Simulation summary

MACE-MPA-0 (machine-learned potential) gives Mo2CrN3 (molybdenum chromium nitride) [Cmc21] a formation enthalpy of -0.41 eV/atom.
rSCAN gives Ca2ZrPbO6 [P4/mmm] (remark: doubtful: it includes the strain energy of another functional's geometry) a formation enthalpy of -2.58 eV/atom.
DFT (PBE) gives Sr2TiVO6 (strontium titanium vanadium oxide) [P4/mmm] (remark: doubtful: it includes the strain energy of another functional's geometry) a formation enthalpy of -2.93 eV/atom.
r2SCAN meta-GGA predicts that PtPdSi2 (platinum palladium silicide) [Cc] (remark: doubtful: it includes the strain energy of another functional's geometry) has a formation enthalpy of -0.59 eV/atom.
revPBE predicts that NiCoGeSi [Pmn21] has a formation enthalpy of -0.32 eV/atom.
DFT (PBEsol) gives CoAuSn8 [C222] (remark: doubtful: it includes the strain energy of another functional's geometry) a formation enthalpy of -0.13 eV/atom.
MACE-MPA-0 (machine-learned potential) predicts that InGaAlP3 (indium gallium aluminum phosphide) [Cm] has a formation enthalpy of -0.42 eV/atom.
DFT (PBEsol) predicts that ordered ZnS0.25Se0.5Te0.25 [P3m1] has a formation enthalpy of -0.59 eV/atom.
DFT (PBE) gives Pb6HgZnTe8 [P2/m] a formation enthalpy of -0.32 eV/atom.
PET-OMAD-S (machine-learned potential) gives Ga4SbP3As2 [Cm] a formation enthalpy of -0.15 eV/atom.
MACE-MPA-0+D3(BJ) (machine-learned potential) gives Sn2CSiO8 [C2] (remark: doubtful: it relaxed to a cell whose proportions differ from the given one's by over 8%) a formation enthalpy of -1.79 eV/atom.
rev-vdW-DF2 gives Sr2BiTaO6 (strontium bismuth tantalum oxide) [Pmm2] a formation enthalpy of -2.61 eV/atom.
AM05 gives L21 AlRu2Nb a formation enthalpy of -0.63 eV/atom.
r2SCAN meta-GGA gives Rh2CoPtAl4 [P4/mmm] a formation enthalpy of -0.97 eV/atom.
DFT (PBEsol) gives Ta3NbC4 [Pm-3m] a formation enthalpy of -0.66 eV/atom.
MACE-MPA-0 (machine-learned potential) predicts that Pb3SnTi2O9 (lead tin titanium oxide) [P4/mmm] has a formation enthalpy of -2.12 eV/atom.